Simulation summary

compound	space group	case	method	remark	result
CsRb2Mg12As9	Cmmm	-	SevenNet-0 (machine-learned potential)	-	bulk modulus K 23 GPa
titanium orthosilicate (TiSiO4)	Cmmm	-	rigid-ion Morse (force field)	-	mean atomic volume 9.4 Å³ per atom
anti-bixbyite magnesium nitride	-	Sr_{Mg}, on 1 of 24 sublattice sites	r²SCAN	-	substitution energy 1.79 eV
Ba3Ru2O7	I4/mmm	Vac_{Ba}^{0} (12-fold site), 24-site supercell, all Δμ = 0 relative to the elemental phases	r²SCAN	-	defect formation energy 6.76 eV
Co3Sn7	Im-3m	Vac_{Co}^{0}, calculated in a cell of 40 atoms	HSE	-	DOS within ~0.4 eV of E_F 0.364 states/eV per atom
InTeH	P1	Zr_{In} (site 2 of 2), on 1 of 8 sublattice sites	r²SCAN+D3(BJ)	-	total spin magnetic moment of the cell 1 μ_B; highest spin magnetic moment among all atomic sites 0.432 μ_B
BiTeSe4	P2/m	-	rVV10	-	mean atomic volume 28.8 Å³ per atom
Zr3O2	R-3c	-	r²SCAN	-	DOS within ~0.4 eV of E_F 0.264 states/eV per atom
Cu5Pd3Sn3	Cm	-	PET-OMat-S (machine-learned potential)	doubtful: the cell and its end members may not have kept one structure	energy of mixing ΔE_mix (reference states: Pd8Sn3 and Cu8Sn3, both in space group C2/m) -55.13 meV atom⁻¹
vanadium monoxide (VO)	P4/nmm	(0 0 1) slab, 13.4 Å thick layer	PBEsol+U	doubtful: it includes the strain energy of another functional's geometry	E_surf -2.74 J/m²
calcite-type indium orthoborate	R-3c	-	GGA-PBEsol	-	hole conductivity effective mass (directional harmonic mean) 1.556 m_0
Cs2Ga2As2O	-	(110)-cut slab, around 8 Å in thickness, indices relative to the ordered structure's axes	GGA-PBEsol	-	conduction band minimum below the vacuum level 1.83 eV
HgZn2Te3	C2	Hg_{Te}^{0} (4-fold site), calculated in a cell of 24 atoms	LDA	-	theoretical largest energy gap near the Fermi level 0.329 eV; theoretical energy of the lowest unoccupied state relative to the highest occupied state 0.000 eV
SrLaBiZrO6	R3	-	TASK	-	electron effective mass 0.98 m_0
CrPdAs	Pnma	(0 1 0) slab, 3.8 Å thick layer	PBEsol+DMFT	-	largest long-lived d-shell local moment in the paramagnetic state 4.246 μ_B; largest instantaneous d-shell magnetic moment 4.349 μ_B
PbTi3O7	P21/m	-	r²SCAN	-	median of the optical transition energies 6.314 eV
Cs2CaCdI6	-	(10-10) film, about 7 Å thick, with Br for the outermost I	r²SCAN	-	theoretical electronic band gap 3.23 eV
KAgC2	P4/mmm	neutral Ag vacancy, 32-atom cell	r²SCAN+D3(BJ)	-	total spin magnetic moment of the cell 1 μ_B; highest spin magnetic moment among all atomic sites 0.152 μ_B
Y6Al2O	Fm-3m	Ge_{Al}, doped with 12.5% germanium	TM	-	DOS within ~0.4 eV of E_F 0.911 states/eV per atom
HfPd2Au	P4/mmm	(1 1 0) slab, 7.3 Å thick layer	GGA-PBEsol	-	workfunction 4.65 eV
SrLa4Mg	P4/mmm	-	HSE	-	theoretical electronic band gap 0.00 eV
Ca6Ag16N	Im-3m	Ag_{i}^{0}, calculated in a cell of 46 atoms	GGA-PBEsol	-	DOS within ~0.4 eV of E_F 0.364 states/eV per atom
CsTl4I5	Immm	(0 0 1) slab, 12.5 Å thick layer	GAM	-	ionization potential 5.09 eV
Cu3BiS4	P-43m	-	SCAN	-	DOS within ~0.4 eV of E_F 0.589 states/eV per atom